GAM predicts that Ge on the P site (GeP) in Al6N5P (P31m) (1 in 6) has a total spin magnetic moment of the cell of 0.999 μ_B and a largest on-site spin moment of 0.300 μ_B.

HSE06 hybrid DFT predicts that Ru on the Ga site (RuGa) (site 2 of 3) in In5Ga3P5Sb3 (P1) (1 in 6) (remark: doubtful) has a total spin magnetic moment of the cell of 0.500 μ_B and a largest on-site spin moment of 0.361 μ_B.

WC gives Lu substituting for Mg in geikielite (MgTiO3) (R-3) (1 in 8) a total spin magnetic moment of the cell of 1 μ_B and a largest on-site spin moment of 0.383 μ_B.

DFT (PBEsol) predicts that a neutral La-site vacancy (VLa) in LaNbO4 (P21) (24-atom cell) has a total spin magnetic moment of the cell of 3 μ_B and a largest on-site spin moment of 0.575 μ_B.